Compound, Space group, System, Functional, Result
Hf2NbC2N, Imm2, -, PBEsol+DMFT, maximum dynamically screened moment of a d shell in the paramagnetic state 0.098 Bohr magnetons; max. d-shell μ_inst 1.651 Bohr magnetons; quasi-particle mass in units of the bare band mass 1.044
CoAgCu5, R3m, -, PBEsol+DMFT, maximum dynamically screened moment of a d shell in the paramagnetic state 1.060 Bohr magnetons; max. d-shell μ_inst 1.681 Bohr magnetons; quasi-particle mass in units of the bare band mass 2.549
Ti5FeZn4, P4/mmm, -, PBEsol+DMFT, maximum dynamically screened moment of a d shell in the paramagnetic state 0.363 Bohr magnetons; max. d-shell μ_inst 1.758 Bohr magnetons; quasi-particle mass in units of the bare band mass 1.342
SrCuCd2F8, Cmmm, -, PBEsol+DMFT, maximum dynamically screened moment of a d shell in the paramagnetic state 0.968 Bohr magnetons; max. d-shell μ_inst 0.986 Bohr magnetons
Heusler Co2MnGa, Fm-3m, "+3.6% biaxial strain in the (001) plane, other dimensions held", PBEsol+DMFT, maximum dynamically screened moment of a d shell in the paramagnetic state 3.377 Bohr magnetons; max. d-shell μ_inst 3.574 Bohr magnetons
TiPtGe, P4/nmm, -, PBEsol+DMFT, maximum dynamically screened moment of a d shell in the paramagnetic state 0.000 Bohr magnetons; max. d-shell μ_inst 1.563 Bohr magnetons; quasi-particle mass in units of the bare band mass 1.080
Ni11Si5, Pm-3m, -, PBEsol+DMFT, maximum dynamically screened moment of a d shell in the paramagnetic state 0.084 Bohr magnetons; max. d-shell μ_inst 0.993 Bohr magnetons; quasi-particle mass in units of the bare band mass 1.332
Hf2ZrTiN4, Pmmm, -, PBEsol+DMFT, maximum dynamically screened moment of a d shell in the paramagnetic state 0.145 Bohr magnetons; max. d-shell μ_inst 1.440 Bohr magnetons; quasi-particle mass in units of the bare band mass 1.111
Mg2Fe3Ge, R-3m, -, PBEsol+DMFT, maximum dynamically screened moment of a d shell in the paramagnetic state 1.435 Bohr magnetons; max. d-shell μ_inst 2.133 Bohr magnetons; quasi-particle mass in units of the bare band mass 3.555
MoRuIrO6, P-3m1, under 2 GPa, PBEsol+DMFT, maximum dynamically screened moment of a d shell in the paramagnetic state 1.846 Bohr magnetons; max. d-shell μ_inst 2.178 Bohr magnetons
2H-vanadium ditelluride, -, -, PBEsol+DMFT, maximum dynamically screened moment of a d shell in the paramagnetic state 0.812 Bohr magnetons; max. d-shell μ_inst 2.017 Bohr magnetons; quasi-particle mass in units of the bare band mass 1.833
NiCu4S5, I-4, -, PBEsol+DMFT, maximum dynamically screened moment of a d shell in the paramagnetic state 0.215 Bohr magnetons; max. d-shell μ_inst 1.174 Bohr magnetons; quasi-particle mass in units of the bare band mass 1.150
Co2AuSn4, R-3m, under 2.5 GPa, PBEsol+DMFT, maximum dynamically screened moment of a d shell in the paramagnetic state 0.133 Bohr magnetons; max. d-shell μ_inst 1.335 Bohr magnetons; quasi-particle mass in units of the bare band mass 1.256
PbNiC2O6, R-3m, under 2.5 GPa, PBEsol+DMFT, maximum dynamically screened moment of a d shell in the paramagnetic state 1.859 Bohr magnetons; max. d-shell μ_inst 1.897 Bohr magnetons
RuFe2ZnC, P4/mmm, uniaxial [001] strain of +3.6%, PBEsol+DMFT, maximum dynamically screened moment of a d shell in the paramagnetic state 1.406 Bohr magnetons; max. d-shell μ_inst 2.095 Bohr magnetons; quasi-particle mass in units of the bare band mass 3.855
FeSi-type ruthenium monosilicide, P213, -, PBEsol+DMFT, maximum dynamically screened moment of a d shell in the paramagnetic state 0.000 Bohr magnetons; max. d-shell μ_inst 1.419 Bohr magnetons
L10 NiFe, -, under +1.12% shear between [001] and [100], PBEsol+DMFT, maximum dynamically screened moment of a d shell in the paramagnetic state 2.074 Bohr magnetons; max. d-shell μ_inst 2.499 Bohr magnetons
CrCo2Ni9, P4/mmm, -, PBEsol+DMFT, maximum dynamically screened moment of a d shell in the paramagnetic state 1.856 Bohr magnetons; max. d-shell μ_inst 2.702 Bohr magnetons; quasi-particle mass in units of the bare band mass 3.033
Rb2FeSe2, Ibam, -, PBEsol+DMFT, maximum dynamically screened moment of a d shell in the paramagnetic state 3.791 Bohr magnetons; max. d-shell μ_inst 3.822 Bohr magnetons
Fe3Ir13, Amm2, -, PBEsol+DMFT, maximum dynamically screened moment of a d shell in the paramagnetic state 1.764 Bohr magnetons; max. d-shell μ_inst 2.434 Bohr magnetons; quasi-particle mass in units of the bare band mass 2.104
Ca2CoPt3, C2/m, -, PBEsol+DMFT, maximum dynamically screened moment of a d shell in the paramagnetic state 0.757 Bohr magnetons; max. d-shell μ_inst 1.560 Bohr magnetons; quasi-particle mass in units of the bare band mass 1.681
VWSe3Te, C2/m, -, PBEsol+DMFT, maximum dynamically screened moment of a d shell in the paramagnetic state 0.609 Bohr magnetons; max. d-shell μ_inst 1.977 Bohr magnetons; quasi-particle mass in units of the bare band mass 1.386
Ti6IrBi, Pm-3, at 6 GPa, PBEsol+DMFT, maximum dynamically screened moment of a d shell in the paramagnetic state 0.197 Bohr magnetons; max. d-shell μ_inst 1.660 Bohr magnetons; quasi-particle mass in units of the bare band mass 1.192
Ti2Ta2N3, I4/mmm, -, PBEsol+DMFT, maximum dynamically screened moment of a d shell in the paramagnetic state 0.093 Bohr magnetons; max. d-shell μ_inst 1.467 Bohr magnetons; quasi-particle mass in units of the bare band mass 1.102